Calculated properties

Crystal & Space group & Case & Theory & Remark & Result \\
\hline
ordered ZrS1.5Se0.5 & Pmn21, no. 31 & freestanding sheet, 4L & HSE06+D3 & - & energy of cleavage 0.2 J/m2 \\
Ca3Mg2Al & Cmmm, no. 65 & v_Al⁰ defect, 36-atom cell, chemical potentials of the pure elements & TM & doubtful: it includes the strain energy of another functional's geometry & formation energy 0.7 eV \\
Mg4RhPd2Au & R-3m & (11-20) surface, 11.1 Å film & rev-vdW-DF2 & - & electronic density of states near the Fermi level (within about 0.2 eV) 0.377 states/eV per atom \\
RbAlS2 & C2/c, no. 15 & - & GGA-PBEsol & - & volume per atom 28 Å^3/atom \\